DFT results

Crystal, Symmetry, System, Method, Result
monoclinic cadmium orthotellurate, -, +3% biaxial strain in the (010) plane, DFT-PBEsol, harmonic mean of the directional hole effective masses 2.316 m_e; direction-averaged in-plane stress σip (positive for tension) 4.977 GPa
Ga4AlAs5, Cm, -, PW91, harmonic mean of the directional hole effective masses 0.074 m_e